Calculated properties

compound; symmetry; case; method; remark; CBM depth below vacuum [eV]
Ag2Cr2TiSe6; #162; (10-10) face, thickness t = 10.8 Å; hybrid DFT (HSE06); doubtful; 4.80
InAl2NP2; #119; (100) face, thickness t = 5.6 Å; r2SCAN+SOC; -; 4.41
CdSnCl6; #148; (11-20) face, thickness t = 9.4 Å; hybrid DFT (HSE06); -; 6.00
Ba2CdAsBi; Cmc21; (100) surface, 4.7 Å film; hybrid DFT (HSE06); -; 1.46